{"formula": "Ti₅Si₃", "sg": "P6₃/mcm", "case": "randomly distributed Ti vacancies, 10% of Ti sites, equivalent to 6.2 per 100 total lattice sites", "xc": "PBEsol", "root-mean-square displacement of the atoms from their lattice sites [Å]": 0.09, "largest principal strain against the perfect crystal at equal volume (in any cell, uncertain by up to 2 points) [%]": 0.8}
{"formula": "ZrN", "sg": "Fm3̄m", "case": "randomly distributed N vacancies, 6% of N sites, equivalent to 2.9 per 100 total lattice sites", "xc": "PBEsol", "root-mean-square displacement of the atoms from their lattice sites [Å]": 0.03, "largest principal strain against the perfect crystal at equal volume (in any cell, uncertain by up to 2 points) [%]": 0.2}
{"formula": "Ta₂N", "sg": "P3̄m1", "case": "tungsten atoms randomly occupying tantalum lattice sites, 5% of Ta sites, equivalent to 3.0 per 100 total lattice sites", "xc": "PBEsol", "root-mean-square displacement of the atoms from their lattice sites [Å]": 0.02, "largest principal strain against the perfect crystal at equal volume (in any cell, uncertain by up to 2 points) [%]": 0.4}
{"formula": "RuAl", "sg": "Pm3̄m", "case": "random distribution of interstitial hydrogen, 2.8 for every 100 atomic sites of the perfect crystal", "xc": "PBEsol", "root-mean-square displacement of the atoms from their lattice sites [Å]": 0.03, "largest principal strain against the perfect crystal at equal volume (in any cell, uncertain by up to 2 points) [%]": 0.1, "mean number of Al neighbors of an interstitial": 2, "mean number of Ru neighbors of an interstitial": 2}
{"formula": "Mo₃Al", "sg": "Pm3̄n", "case": "molybdenum atoms randomly occupying aluminum lattice sites, 25% of Al sites, equivalent to 6.2 per 100 total lattice sites", "xc": "PBEsol", "root-mean-square displacement of the atoms from their lattice sites [Å]": 0.02, "largest principal strain against the perfect crystal at equal volume (in any cell, uncertain by up to 2 points) [%]": 0.1}
{"formula": "Al₂Ca", "sg": "Fd3̄m", "case": "anti-site disordering, long-range order parameter S = 0.01, with 1 fully ordered and 0 fully disordered", "xc": "PBEsol", "remark": "the lattice partly rebuilt itself on relaxing; a cell changed shape, which a film might not allow", "root-mean-square displacement of the atoms from their lattice sites [Å]": 1.45, "largest principal strain against the perfect crystal at equal volume (in any cell, uncertain by up to 2 points) [%]": 6.7}
{"formula": "Al₃Sc", "sg": "Pm3̄m", "case": "anti-site disordering, long-range order parameter S = 0.90, with 1 fully ordered and 0 fully disordered", "xc": "PBEsol", "root-mean-square displacement of the atoms from their lattice sites [Å]": 0.04, "largest principal strain against the perfect crystal at equal volume (in any cell, uncertain by up to 2 points) [%]": 0.1}
{"formula": "Al₈Mo₃", "sg": "C2/m", "case": "molybdenum atoms randomly occupying aluminum lattice sites, 8% of Al sites, equivalent to 6.1 per 100 total lattice sites", "xc": "PBEsol", "root-mean-square displacement of the atoms from their lattice sites [Å]": 0.13, "largest principal strain against the perfect crystal at equal volume (in any cell, uncertain by up to 2 points) [%]": 2.1}